{"compound": "tetragonal HfCuZn4", "space_group": "P4/mmm, No. 123", "method": "DFT (r2SCAN)", "maximum ρλ over the transport axes [×10⁻¹⁶ Ω m²]": 21.2}
{"compound": "monoclinic Ba2Ga2Ge2P", "space_group": "C2/m, No. 12", "method": "DFT (r2SCAN)", "maximum ρλ over the transport axes [×10⁻¹⁶ Ω m²]": 142}